Simulation summary

Task: estimate the HSE result for As_i in α-Bi2Se3.
Answer: distance from the As atom to its nearest neighbour, Se (charge +3) 2.68 Å and distance from the As atom to its nearest neighbour, Se (charge -1) 2.34 Å